First-principles data

| Compound | Space group | Theory | V/N [Å3/atom] |
|---|---|---|---|
| HfZrIr₂W₂ | Imm2, No. 44 | optB88-vdW | 18 |